{"compound": "the reaction MoOF* → MoF* + O* on Mo(110) precovered with 6.2 O per nm²", "system": "1.12 nm² cell", "method": "harmonic transition-state theory on rev-vdW-DF2", "remark": "this method missed its lab check on clean surfaces' barriers; the layer rearranges into a higher form than its reference, and a lower one may exist; may be too fast, as any rise to the separated fragments isn't counted", "lg(k_fwd/s⁻¹) at 200 °C": 5.7, "lg(k_fwd/s⁻¹) at 300 °C": 6.9, "lg(k_fwd/s⁻¹) at 400 °C": 7.8}
{"compound": "H-transfer step from adsorbed C2H6 to the Rh(211) surface, C2H6* → C2H5* + H*", "method": "harmonic transition-state theory on optB88-vdW//rev-vdW-DF2", "remark": "the same calculation in rev-vdW-DF2 missed its lab check on barriers", "lg(k_fwd/s⁻¹) at 200 °C": 7.8, "lg(k_fwd/s⁻¹) at 300 °C": 8.5, "lg(k_fwd/s⁻¹) at 400 °C": 9.1, "log10(k_rev/s⁻¹) at 300 °C, per site at unit coverages": 6.4, "log₁₀ of the surface reaction probability per collision from the gas phase at 300 °C": -2.5}
{"compound": "the reaction Ru(Me-amd)2(CO)2* → Ru(CH3NC(CH2)NCH3)(Me-amd)(CO)2* + H* on Ru(10-11)", "system": "Me-amd: N,N'-dimethylacetamidinate", "method": "harmonic transition-state theory on rev-vdW-DF2", "remark": "this method missed its lab check on barriers", "lg(k_fwd/s⁻¹) at 200 °C": 11.3, "lg(k_fwd/s⁻¹) at 300 °C": 11.6, "lg(k_fwd/s⁻¹) at 400 °C": 11.9, "log10(k_rev/s⁻¹) at 300 °C, per site at unit coverages": 6.9, "log₁₀ of the surface reaction probability per collision from the gas phase at 300 °C": 0.0}
{"compound": "reaction Ni(dmap)2* → Ni(dmap)* + dmap* on Al/Ni-terminated NiAl(110)", "system": "dmap: 1-dimethylamino-2-propoxide", "method": "harmonic transition-state theory on RPBE//rev-vdW-DF2", "remark": "the barrier may be far too high, as the path may not begin at the reactant's lowest pose; DFT didn't follow the whole path", "lg(k_fwd/s⁻¹) at 200 °C": 4.0, "lg(k_fwd/s⁻¹) at 300 °C": 5.4, "lg(k_fwd/s⁻¹) at 400 °C": 6.4, "log10(k_rev/s⁻¹) at 300 °C, per site at unit coverages": -4.0, "log₁₀ of the surface reaction probability per collision from the gas phase at 300 °C": -10.2}
{"compound": "cleavage of N(CH3)2* into CH3N* and CH3* on γ-TiAl(110) terminated by Al", "method": "harmonic transition-state theory on r²SCAN+rVV10//rev-vdW-DF2", "remark": "the same calculation in rev-vdW-DF2 missed its lab check on barriers; the slab's lower magnetic state isn't used", "lg(k_fwd/s⁻¹) at 200 °C": -6.5, "lg(k_fwd/s⁻¹) at 300 °C": -3.0, "lg(k_fwd/s⁻¹) at 400 °C": -0.5, "log10(k_rev/s⁻¹) at 300 °C, per site at unit coverages": -10.4}
{"compound": "SiF3N(CH3)2(ads) → N(CH3)2(ads) + SiF3(ads) on TaSi2(10-12) with Si termination", "method": "harmonic transition-state theory on r²SCAN+rVV10//rev-vdW-DF2", "remark": "the same calculation in rev-vdW-DF2 missed its lab check on barriers", "lg(k_fwd/s⁻¹) at 200 °C": 8.2, "lg(k_fwd/s⁻¹) at 300 °C": 8.8, "lg(k_fwd/s⁻¹) at 400 °C": 9.2, "log10(k_rev/s⁻¹) at 300 °C, per site at unit coverages": 3.2, "log₁₀ of the surface reaction probability per collision from the gas phase at 300 °C": -3.5}
{"compound": "CCCC(ads) → 2 C2(ads) on Al3Sc(111) with Al/Sc termination", "method": "harmonic transition-state theory on optB88-vdW//rev-vdW-DF2", "remark": "the same calculation in rev-vdW-DF2 missed its lab check on barriers", "lg(k_fwd/s⁻¹) at 200 °C": 4.6, "lg(k_fwd/s⁻¹) at 300 °C": 6.1, "lg(k_fwd/s⁻¹) at 400 °C": 7.1}
{"compound": "reaction Ni(EtCp)2* → Ni(cyclo[C(CHCH3)CHCHCHCH])(EtCp)* + H* on Ni/Si-terminated NiSi(111)", "method": "harmonic transition-state theory on RPBE//rev-vdW-DF2", "lg(k_fwd/s⁻¹) at 200 °C": 6.3, "lg(k_fwd/s⁻¹) at 300 °C": 7.6, "lg(k_fwd/s⁻¹) at 400 °C": 8.5, "log10(k_rev/s⁻¹) at 300 °C, per site at unit coverages": 5.7, "log₁₀ of the surface reaction probability per collision from the gas phase at 300 °C": -8.2}
{"compound": "reaction SiCH3* → CH3* + Si* on Si-terminated hexagonal MoSi2(10-11)", "method": "harmonic transition-state theory on rev-vdW-DF2", "remark": "this method missed its lab check on barriers", "lg(k_fwd/s⁻¹) at 200 °C": -3.0, "lg(k_fwd/s⁻¹) at 300 °C": -0.3, "lg(k_fwd/s⁻¹) at 400 °C": 1.5, "log10(k_rev/s⁻¹) at 300 °C, per site at unit coverages": 1.0}
{"compound": "reaction Ru(cyclo[CCHCHCHCH])(Cp)* → Ru(Cp)* + cyclo[CCHCHCHCH]* on Ru/Si-terminated CsCl-type RuSi(110)", "method": "harmonic transition-state theory on r²SCAN+rVV10//rev-vdW-DF2", "remark": "the same calculation in rev-vdW-DF2 missed its lab check on barriers; the saddle has no imaginary mode on a rigid slab; the barrier may be too low, as DFT didn't follow the whole path", "lg(k_fwd/s⁻¹) at 200 °C": 1.3, "lg(k_fwd/s⁻¹) at 300 °C": 3.4, "lg(k_fwd/s⁻¹) at 400 °C": 4.8, "log10(k_rev/s⁻¹) at 300 °C, per site at unit coverages": 6.0}
{"compound": "reaction Ru(EtCp)* + H* → Ru* + EtCpH* on Al-terminated RuAl(100)", "system": "EtCpH: 1-ethylcyclopentadiene", "method": "harmonic transition-state theory on RPBE//rev-vdW-DF2", "remark": "the saddle is only one stage's, and another may be higher; a much lower path may exist; DFT didn't follow the whole path", "log10 of the forward rate constant in s⁻¹ at 200 °C, per site at unit coverages": -14.6, "log10 of the forward rate constant in s⁻¹ at 300 °C, per site at unit coverages": -9.8, "log10 of the forward rate constant in s⁻¹ at 400 °C, per site at unit coverages": -6.3, "log10(k_rev/s⁻¹) at 300 °C, per site at unit coverages": 6.0}
{"compound": "surface reaction TiBr4(ads) + AlCl3(ads) → AlBrCl3(ads) + TiBr3(ads) on Al-terminated Al3Ti(110)", "method": "harmonic transition-state theory on optB88-vdW//rev-vdW-DF2", "remark": "the same calculation in rev-vdW-DF2 missed its lab check on barriers; the program warned about an electronic state; close to its periodic image, so may depend on the cell's size", "log10 of the forward rate constant in s⁻¹ at 200 °C, per site at unit coverages": 2.4, "log10 of the forward rate constant in s⁻¹ at 300 °C, per site at unit coverages": 4.3, "log10 of the forward rate constant in s⁻¹ at 400 °C, per site at unit coverages": 5.6, "log10(k_rev/s⁻¹) at 300 °C, per site at unit coverages": 10.6}